Calculated properties

With r2SCAN + spin-orbit coupling, we obtain for Sr$_{2}$Pt$_{2}$Cd (No. 71) (r2SCAN structure, axes a < b < c) an a-axis ρ₀λ figure of merit in the constant-mean-free-path approximation of 13.6 ×10⁻¹⁶ Ω m², a ρ₀λ product along b (constant mean free path approximation) of 14.9 ×10⁻¹⁶ Ω m², a c-axis ρ₀λ figure of merit in the constant-mean-free-path approximation of 26.0 ×10⁻¹⁶ Ω m² and a resistivity-mean free path product ρλ in the constant-λ approximation (from the orientationally averaged conductivity) of 16.8 ×10⁻¹⁶ Ω m².
With DFT (PBEsol), we obtain for polar orthorhombic Hf$_{0.5}$Zr$_{0.5}$O$_{2}$ (space group 29) with cation-site Ba at 6.25% and compensating O vacancies on 3.12% of the O sublattice ((111) film at +2% biaxial strain, one quasi-random Hf15Zr15Ba2O62 cell, single domain, axis 1 the long one and 3 along the polarization as counted from fluorite) (remark: not checked against measurements; the polar phase is strongly distorted) an elastic constant C$_{44}$ of 70 GPa, an elastic constant C$_{55}$ of 41 GPa and an elastic constant C$_{66}$ of 55 GPa.
With r2SCAN on HSE06 geometries, we obtain for the vacancy-O pair ($\mathrm{Va_{Si}}$–$\mathrm{O_{i}}$) in 4H-silicon carbide (4H polytype, charge -1, spin 1/2, on the hexagonal site of Si, about Cs symmetry, nucleus: Si with 4 C at 1.87 to 1.90 Å, 4.56 Å from the atom with the most spin, mean of 2 alike) a net spin within the atom's Voronoi cell of 0.008 electrons.
Calculations on the isolated neutral K–Pd diatomic system (lowest electronic state found, the interaction energy over the bare nuclei's repulsion) with scalar-relativistic r2SCAN (remark: not checked against measurements) yield a Coulomb screening factor for atoms 0.25 Å apart of 0.182, a Coulomb screening factor for atoms 0.3 Å apart of 0.146, a Coulomb screening factor for atoms 0.35 Å apart of 0.116, a Coulomb screening factor for atoms 0.4 Å apart of 0.0923, a Coulomb screening factor for atoms 0.45 Å apart of 0.0748 and a Coulomb screening factor for atoms 0.5 Å apart of 0.0615.
With DFT (r2SCAN), we obtain for an In atom (bonded to 6 O; to 5 O without the defect; 2.64 Å from the defect) at interstitial H (charge -1; as a hydroxyl; nearest metals In at 2.6 Å, Zn at 2.7 Å, In at 2.7 Å, In at 2.7 Å and Zn at 2.8 Å) in amorphous In-Zn oxide (In:Zn = 2:1) (remark: not checked against measurements; a learned potential made the glass; it may ionize in a larger cell; metals trap two of the electrons, and in HSE06 such forms are almost never as stable as charge +1; without the cell's charged background, about 0.2 eV higher per unit of positive charge; with the core hole its sign may differ) an initial-state In 1s core-level binding energy shift relative to the In average in the defect-free film of -0.66 eV and a defect-induced initial-state shift in the In 1s binding energy of the same atom of -0.29 eV.
With r2SCAN+rVV10, we obtain for one Re atom on a free-standing trigonal-prismatic (1H) MoS$_{2}$ monolayer with two adjacent S top-bottom pairs missing (remark: not checked against measurements; leaving the opening costs more) an energy barrier for passing through the monolayer from its lowest-energy site of 1.95 eV.
Calculations on the TS for the homogeneous vapor-phase exchange of ligands that converts BBr3 and AlCl3 into BBr2Cl and AlBrCl2 (step 2 of 2 on the singlet surface) with ωB97X-D3(BJ) yield a magnitude of ν$_{imag}$ of 127 1/cm and a total Hirshfeld charge of the reactant 1 fragment of -0.02 e.
Calculations on the gas-phase dissociative ionization e⁻ + Me-amd → CH3NCNCH3 + CH3⁺ + 2 e⁻ (parent molecule: the neutral radical of the N,N'-dimethylacetamidinato ligand) with ωB97M-V//ωB97X-D3(BJ) (remark: not checked against measurements) yield a reaction threshold energy from thermochemistry at 0 K of 10.89 eV.
With PBEsol on HSE06 geometries, we obtain for an O interstitial ($\mathrm{O_{i}}$) in aluminum nitride (charge -1, spin 1/2, about Cs symmetry, nucleus: Al with 4 N at 1.84 to 1.89 Å, 3.68 Å from the atom with the most spin, mean of 2 alike) (remark: this charge is never the stable one; the isotropic part lacks core polarization) a ²⁷Al isotropic hyperfine coupling constant of 3.03 MHz and a ²⁷Al anisotropic hyperfine constant b (A∥ = a + 2b) of 1.26 MHz.
Calculations on the gas-phase dissociation Mo(O)H⁺ → MoO + H⁺ with ωB97M-V//ωB97X-D3(BJ) (remark: not checked against measurements) yield a D(0 K) of 8.59 eV.
With DFT (r2SCAN), we obtain for non-polar orthorhombic (Pbcn) Hf0.5Zr0.5O2 (clamped to the polar phase's (001) plane at -1% biaxial strain, in its own lowest orientation, one quasi-random Hf16Zr16O64 cell) (remark: not checked against measurements) an energy difference from the polar Pca2_1 film, E − E$_{film}$(Pca2_1) of 38.8 meV per formula unit.
Calculations on silicon-assisted abstraction MoF$_{6}$* + Si* → MoF$_{5}$* + SiF* on Mo(110) precovered with 10.7 Si per nm² (1.12 nm² cell) with rev-vdW-DF2 (remark: this method missed its lab check on clean surfaces' barriers; the surface itself rearranges; only an estimate, as no saddle converged; the clean surface's value is doubtful; further bonds break past the saddle) yield a difference in gas-referenced transition-state energy between the covered and clean surfaces (covered − clean) of 1.00 eV.